Calculated properties

Calculations on the reaction As-As + HCl → As-Cl + H-As of one molecule with one As-As bond in As₂Se₃ glass (at one 2.55 Å bond picked for a low transition state, with the attacked As bonded to 2 Se and 1 As, and the leaving As to 1 Se and 2 As at angles of 85° and 101° to the bond, in the product) with r²SCAN+rVV10 (remark: a learned potential made the glass) yield a Bader charge of the attacked As of 0.72 e, a Bader charge of the leaving As of 0.47 e, a Bader charge of the molecule's Cl of -0.48 e and a Bader charge of the transferred H of -0.21 e.